elemental silicon (Si), substitutional Pd impurity, charge -1, spin 1/2, about C1 symmetry, nucleus: Si with 4 Si at 2.35 to 2.38 Å, 3.67 Å from the atom with the most spin, mean of 2 alike / DD-PBE0 on HSE06 geometries (remark: not the lowest state that a search found; the ground state is unsure) / spin density integrated over the atom's Voronoi cell 0.021 electrons